Computed values

Calculations on Nb at the Σ5 (210)[001] symmetric tilt grain boundary in fcc Cu (substituting for Cu 2.6 Å from the boundary plane, one solute atom per 0.86 nm²) with r2SCAN meta-GGA (remark: this method missed its lab check) yield a segregation energy ΔE_seg from a bulk Cu substitutional site (negative if bound) of -0.25 eV.